HSEsol run on (010)-oriented monoclinic Ag1 In1 Mg2 S4 surface in Cm, #8, 10.1 Å thick finished: theoretical band gap = 2.24 eV
r2SCAN run on monoclinic ordered In0.2Ga0.4Al0.4P in Cm, #8 finished: theoretical band gap = 1.83 eV
PBEsol run on (010)-oriented orthorhombic Ni1 O6 V2 surface in Amm2, #38, 5.3 Å thick finished: theoretical band gap = 0.35 eV
HSE06 run on monoclinic ordered ZrSe0.25S0.75 in C2, #5 finished: theoretical band gap = 0.21 eV
r2SCAN run on (001)-oriented monoclinic Ba2 Ca4 Sr3 surface in C2/m, #12, 8.6 Å thick finished: theoretical band gap = 0.00 eV
HISS run on (100)-oriented tetragonal Pt1 Rh3 surface in I4/mmm, #139, 3.8 Å thick finished: theoretical band gap = 0.00 eV
r2SCAN+rVV10 run on (0001)-oriented rhombohedral Fe2 Mn1 Ni2 surface in R-3m, #166, 12.0 Å thick finished: theoretical band gap = 0.00 eV
HSE06 run on Hf2 Sc1 Zn9, (100)-oriented slab, ca. 8 Å thick, in the ordered crystal's own setting, outermost Zn sites occupied by Ag finished: theoretical band gap = 0.00 eV